{"formula": "Ta3Pd", "sg": "Cmmm", "case": "(010) surface plane, 11.0 Å thick", "xc": "PBEsol", "density of electronic states g(E) within roughly 0.2 eV on either side of the Fermi level [states/eV per atom]": 0.974}
{"formula": "Sr6Sb3O2", "case": "thin (101)-oriented layer, roughly 15 angstroms thick, using the ordered phase's crystallographic axes, outermost oxygen atoms replaced by sulfur", "xc": "PBEsol", "density of electronic states g(E) within roughly 0.2 eV on either side of the Fermi level [states/eV per atom]": 0.551}
{"formula": "TiNiCuAl", "sg": "F-43m", "case": "(110) surface, 6.2 Å film", "xc": "r²SCAN", "density of electronic states g(E) within roughly 0.2 eV on either side of the Fermi level [states/eV per atom]": 0.734}
{"formula": "W2RuIr4Cu", "sg": "P3m1", "xc": "BLYP", "density of electronic states g(E) within roughly 0.2 eV on either side of the Fermi level [states/eV per atom]": 0.761}
{"formula": "sodium titanium disulfide (NaTiS2)", "case": "thin (11-20)-oriented layer, approx. thickness 10 Å, Ag instead of the outermost Na", "xc": "LDA", "density of electronic states g(E) within roughly 0.2 eV on either side of the Fermi level [states/eV per atom]": 0.546}
{"formula": "YPtAg", "sg": "Cmcm", "case": "(010) surface plane, 9.5 Å thick", "xc": "HSE06", "density of electronic states g(E) within roughly 0.2 eV on either side of the Fermi level [states/eV per atom]": 0.386}
{"formula": "NiAlP", "case": "thin (110)-oriented layer, roughly 12 angstroms thick, using the ordered phase's crystallographic axes, outermost aluminum atoms replaced by gallium", "xc": "HSE06", "density of electronic states g(E) within roughly 0.2 eV on either side of the Fermi level [states/eV per atom]": 0.189}
{"formula": "γ-nickel", "case": "(110) surface plane, 3.7 Å thick", "xc": "PBEsol", "density of electronic states g(E) within roughly 0.2 eV on either side of the Fermi level [states/eV per atom]": 1.858, "spin polarisation in the vicinity of the Fermi level [%]": -82.19, "largest on-site spin moment [μB]": 0.792}
{"formula": "TaAlSi", "sg": "P3212", "case": "(0001) surface plane, 13.5 Å thick", "xc": "r²SCAN", "density of electronic states g(E) within roughly 0.2 eV on either side of the Fermi level [states/eV per atom]": 0.464}
{"formula": "WMoGeSi3", "sg": "Cmcm", "case": "(010) surface plane, 7.9 Å thick", "xc": "r2SCAN+D3(BJ)+SOC", "density of electronic states g(E) within roughly 0.2 eV on either side of the Fermi level [states/eV per atom]": 0.395}
{"formula": "alpha-nickel monosulfide", "xc": "LDA", "density of electronic states g(E) within roughly 0.2 eV on either side of the Fermi level [states/eV per atom]": 0.612}
{"formula": "Sc4PtIn3", "sg": "P4/mmm", "case": "(110) surface, 4.6 Å film", "xc": "AM05", "remark": "doubtful", "density of electronic states g(E) within roughly 0.2 eV on either side of the Fermi level [states/eV per atom]": 0.835}